DFT results

We ran r²SCAN on r²SCAN+rVV10 geometries on a C atom (bonded to 3 H and C; one of 2 alike) of intact adsorbed Hf(MeCp)2Me(OMe) on adsorbate-free Mo (110) facet (surface concentration Γ = 0.65 nm⁻²) (remark: partly dissociated, with a bond stretched by over 18%; at best metastable, as a reacted form is lower) and found that its ground-state Bader charge of C is 0.04 e, its final-state Bader charge of C, including the core-hole charge is -1.15 e and its ΔN_Bader of the adsorbate (core-hole state minus ground state, overestimates charge transfer) is 0.56.

We ran r²SCAN with semicore states on an O atom (bonded to 2 Ga and 2 Zn at 1.89 to 2.07 Å) in gallium zinc oxide (amorphous, 1 Ga per 1 Zn) (quenched structure 3, no defects) (remark: such values missed their lab check; a learned potential made the glass) and found that its NQCC C_Q for ¹⁷O is 2.09 MHz.

We ran harmonic transition-state theory on RPBE//rev-vdW-DF2 on SiH₃* scission to SiH₂* + H* on Si-terminated IrSi (011) (axis convention b < a < c) precovered by 15.3 Si nm⁻² (A = 1.57 nm²) (remark: the surface itself rearranges; the layer is metastable) and found that its log10(k_rev/s⁻¹) at 300 °C, per site at unit coverages is 1.7.

We ran PBEsol ΔSCF on HSE06 geometries on a Ga atom (bonded to 3 O at 1.86 to 1.91 Å and 1 N at 1.87 Å; bonded to the added N; 2.6 Å into the amorphous InGaZnO4 from the interface) at an O vacancy with added N (charge -1; 1.3 Å into the amorphous InGaZnO4 from the interface) in a stack of a-SiO₂-coated a-InGaZnO₄ (remark: atoms' shifts narrowly missed their lab check; one small model of the interface) and found that its ΔBE (Ga 2p, same atom, with defect minus without) is -0.53 eV, its ΔEB^initial(Ga 2p) vs. the same atom without the defect is -0.33 eV and its contribution of final-state screening to the gallium 2p XPS shift compared with the same atom without the defect is -0.20 eV.

When the reaction of VOCl₃ with CH₃OH to form VO(CH₃O)Cl₂ and HCl in the gas phase is calculated with ωB97X-D3(BJ), the R_V–Cl (reacting bond in reactant 1) is 2.12 Å, the V–Cl Mayer bond order in the first reactant (reacting bond) is 1.12, the Hirshfeld partial charge on the V atom of the first reactant is 0.45 e, the length of the hydrogen–oxygen bond that reacts in the second reactant is 0.96 Å and the Mayer bond order in reactant 2 of the H–O bond involved in the reaction is 0.98.

When a pair made of a manganese atom occupying a gallium lattice site and a lithium atom occupying a gallium lattice site in alpha-GaN (charge -2, Cs symmetry, atom: the defect's Li, with 4 N as neighbours) is calculated with r2SCAN meta-GGA, the maximum eigenvalue of the atom's 3×3 on-site Hessian block (all other atoms frozen) is 5.99 eV/Å², the self-force constant along the middle principal axis with the rest of the lattice frozen is 5.65 eV/Å² and the minimum principal value of the onsite force-constant tensor Φii (all other atoms clamped) is 4.47 eV/Å².

When the band of the antisymmetric Ru-N stretch of NH2 bonded to two Ru (one mode per cell) at the reacting site before the step NH2* → NH* + H* (earlier: NH2 is adsorbed alone) on bare (0001)-oriented Ru (simulation cell of 1.0 nm²) is calculated with rev-vdW-DF2 (remark: such values missed their lab check in r2SCAN+rVV10), the vibrational frequency in the harmonic approximation is 330 1/cm.

We ran PBEsol ΔSCF on r²SCAN+rVV10 geometries on an F atom (in F3S; bonded to S; F-S 1.73 Å; one of 2 alike) of reacted SF4 (split into CH3F3S (with CH3 from the slab, with no bond to the surface) and F (on Si)) on α-cristobalite SiO2(101) with 2.4 OSiMe3 and 2.4 OH per nm² (coverage 0.61 per nm²) (remark: its lab check passed, but had no case like this; one of several forms of this termination; other products may be lower) and found that its F 1s core-level binding energy (CLBE, from the surface's pre-adsorption vacuum level, aligned to one measured peak) is 690.01 eV.

We ran r2SCAN meta-GGA on a pair made of the hydrogen interstitial and a phosphorus atom occupying a silicon lattice site in zircon-type ZrSiO₄ (charge 0, Cs symmetry, local vibrational mode: the 2nd highest of 5, a bend or wag of H across its bond to P) and found that its vibrational frequency in the harmonic approximation is 1517 1/cm and its ¹⁸O-labelled mode wavenumber in the harmonic approximation (label replacing one ¹⁶O at 1.63 Å from the P of the defect) is 1514 1/cm.

When the reaction AlCl* → Al* + Cl* on Al-terminated Ni2Al3(10-11) is calculated with harmonic transition-state theory on rev-vdW-DF2 (remark: this method missed its lab check on barriers; the saddle has no imaginary mode on a rigid slab), the log10 of the forward rate constant in s⁻¹ at 200 °C is 8.2, the log10 of the forward rate constant in s⁻¹ at 300 °C is 8.9, the log10 of the forward rate constant in s⁻¹ at 400 °C is 9.4, the log10(k_rev/s⁻¹) at 300 °C, per site at unit coverages is 6.4 and the log10 of the reactive sticking coefficient at 300 °C is 0.0.

We ran rev-vdW-DF2 on an ordered monolayer of the carboxylic acid C19H38O2 (R-COOH → RCOO* + H*, R = octadecyl, H* on a surface anion) on clean (110) facet of RuO₂ (surface density 2.55 molecules per nm², 1 in each cell) (remark: r2SCAN+rVV10's magnetism here may be an artefact; without spin, though the layer may be magnetic) and found that its n(gauche) for the tail bonds is 0 per cell, its mean count of surface attachment bonds is 2 per molecule and its avg. bond length, adsorbate O to substrate Ru is 2.09 Å.

When the gas-phase dissociation Ru(vtms)(CO)3⁺ → Ru(CO)3 + SiMe3(vinyl)⁺ (vtms: vinyltrimethylsilane) is calculated with ωB97M-V//ωB97X-D3(BJ) (remark: not checked against measurements), the D(0 K) is 4.02 eV.

When a bismuth atom occupying a gallium lattice site in β-Ga₂O₃ (Ga site with 6 O ligands, mean bond length 2.00 Å, net spin moment 1 μB when the charge is +1 and 0 μB when it is 0) is calculated with HSE06 hybrid DFT (remark: such values missed their lab check), the luminescence band width at 0 K for capture of an electron by the defect with charge +1 is 0.55 eV.

We ran RPBE//rev-vdW-DF2 on the reaction AlCpI2* → AlI2* + (Cp)* on Al-terminated NiAl(100) and found that its transition-state energy relative to the gas-phase reactant is -1.78 eV.

When the third transition state in the aqueous cleavage of the Si-Si bond of Si(OH)2-Si on an edge of a ten-atom cage cut from silicon and capped with H, as on a (100) face (a cluster model of silicon) by F⁻ with NH4⁺ (3 further explicit waters, etchant at 1 mol/L, its parts already together, associative path; at this point: H transfer) is calculated with ωB97M-V/SMD//B3LYP-D4, the IAO atomic charge at the Si centre is 1.59 e and the leaving Si atom charge (IAO) is -0.20 e.

We ran HISS on a single silicon vacancy near the boundary between SiO₂ and (110) Si₀.₇₅Ge₀.₂₅ epitaxially strained to Si (d_int = 6.7 Å in Si₀.₇₅Ge₀.₂₅ (interface #1), 1NN shell: 2 Ge, 2 Si) (remark: one site in one model; one charge is only metastable; the same calculation in HSE06 missed its lab check) and found that its E(+1/0) − EV, with EV of Si₀.₇₅Ge₀.₂₅ is -0.01 eV and its E(-2/-3) − EV, with EV of Si₀.₇₅Ge₀.₂₅ is 1.58 eV.

We ran PBEsol ΔSCF on r²SCAN+rVV10 geometries on a surface O atom (bonded to Hf, and to Hf of the adsorbate; accepting an H bond from O; level with the adsorbate-free surface's top heavy atom) beside the adsorbed product of the step O-Hf(C5H5)(NMe2)2* + O → O-Hf(C5H5)(NMe2)(NMeCH2)* + OH (earlier: HfCp(NMe2)3 binds at O-H and loses NMe2 as HNMe2) on OH-terminated m-HfO₂(-111) (terminal OH: 2.3 nm⁻², bridging OH: 2.3 nm⁻²) (surface concentration Γ = 0.76 nm⁻²) (remark: its lab check passed, but had no case like this; the product may have lower forms) and found that its O 1s core-level binding energy (CLBE, from the surface's pre-adsorption vacuum level, aligned to one measured peak) is 534.78 eV and its EB(O 1s) − EB(substrate O 1s) is -0.56 eV.

When gold diffusing by the vacancy mechanism in Nb₂N (P-31m, no. 162) (Nb sublattice, paired with V_Nb, rich limits at the elemental references or the onset of spontaneous vacancy formation, other compounds not considered) is calculated with PBEsol on r²SCAN geometries (remark: the same calculation in r2SCAN missed its lab check; diffusion in real samples may be far faster), the Nb-rich activation energy for diffusion via equilibrium vacancies is 6.11 eV and the N-rich activation energy for diffusion via equilibrium vacancies is 4.50 eV.

We ran LAK on r²SCAN geometries on a Ga atom (bonded to 4 O; 3.72 Å from the defect) at an O vacancy holding two H (charge +2; as one H on metal and a hydroxyl; the missing O was bonded to 2 Ga and 1 Zn; nearest metals Ga at 1.9 Å, Ga at 1.9 Å, Ga at 2.9 Å, Zn at 3.0 Å and Zn at 3.3 Å) in gallium zinc oxide (amorphous, 1 Ga per 2 Zn) (remark: such values missed their lab check; a learned potential made the glass) and found that its ⁷¹Ga quadrupolar coupling constant C_Q is 16.4 MHz.

When the band of the antisymmetric C-H stretch of CH2 bonded to C and N (the higher in wavenumber of 2 such; 2 modes per cell) at the reacting site after the step Hf(NEtMe)4 → Hf(NEtMe)3* + NEtMe* on bare Ge(100), with buckled dimers (p(2×2)) (1.3 nm² cell) is calculated with r²SCAN+rVV10 (remark: the product may have lower forms), the bond length averaged over the stretching bonds is 1.098 Å and the Cartesian spring constant between the bonded atoms along the internuclear axis is 28.4 eV/Å².

We ran r²SCAN+rVV10 on one N atom on free-standing graphene with a Stone-Wales defect (remark: bonds of the sheet break open; a trap on the path costs more to leave; only between two bound sites, not for getting free; leaving the opening costs more) and found that its zero-point energy correction to the permeation barrier from the adsorption site is -0.03 eV.

We ran r²SCAN ΔSCF on Ag on Hf's site in HfZrO4 (Pc) (polar orthorhombic phase, Hf and Zr in alternate (001) planes, charge -1, atom: Ag with 6 O at 2.02 to 2.58 Å, part of the defect) (remark: such values missed their lab check, which had only other elements; less sure, as charge may have moved towards the hole) and found that its Ag 3d core-level binding energy shift relative to substitutional Ag on the Hf site in charge state -3 is 3.23 eV and its final-state screening term in ΔEB(Ag 3d) relative to Ag_Hf(q = -3) is -2.08 eV.

We ran DD-r²SCAN on a pair made of a gallium vacancy and a nitrogen atom occupying an arsenic lattice site in cubic GaAs (lowest-energy configuration for each charge state) (remark: the spin is unsure) and found that its lowest principal value of the defect elastic dipole, q = -1, Fermi energy at the valence-band maximum (expansion positive) is -19.2 eV, its P2 (principal elastic dipole components ordered P1 ≤ P2 ≤ P3, positive = expansive), q = -1, EF = E_VBM is -19.2 eV and its maximum eigenvalue of the elastic dipole tensor Pij for q = -1 and EF = E_VBM (positive = expansive) is -3.9 eV.

We ran BEEF-vdW on rescaled rev-vdW-DF2 geometries on Si-terminated TaSi₂(10-12) with one Si atom in the surface plane replaced by Pd (remark: the same calculation in rev-vdW-DF2 missed its lab check on pure metals) and found that its substitution energy of Pd for Si relative to bulk Pd and bulk Si is 0.84 eV and its segregation energy ΔE_seg referenced to a like site 4.2 Å beneath the surface (negative values favour this site) is -0.50 eV.